DFT results

Ti(NH)F3(ads) → Ti(NH)F2(ads) + F(ads) on TiN(100) with mixed N/Ti termination | rev-vdW-DF2 | Ti–F distance in the transition state, breaking bond 3.52 Å | modulus of the imaginary harmonic frequency of the transition structure on a rigid slab 119 1/cm | Q_ads^TS (Bader, net) -1.12 e | zero-point vibrational energy correction to the forward reaction barrier -0.03 eV
elementary step TiF* → Ti* + F* on the (0001) surface of Ti5Si3 with mixed Si/Ti termination | rev-vdW-DF2 | Ti–F distance in the transition state, breaking bond 3.45 Å | modulus of the imaginary harmonic frequency of the transition structure on a rigid slab 98 1/cm | Q_ads^TS (Bader, net) 0.18 e | zero-point vibrational energy correction to the forward reaction barrier -0.01 eV
reaction TiF4* + AlH2* → AlH2F* + TiF3* on the Al-terminated Al3Ti(110) surface | rev-vdW-DF2 (remark: the saddle has no imaginary mode on a rigid slab) | Ti–F distance in the transition state, breaking bond 2.91 Å | F-Al bond length in the transition state (forming bond) 1.96 Å | Q_ads^TS (Bader, net) -2.47 e | zero-point vibrational energy correction to the forward reaction barrier 0.00 eV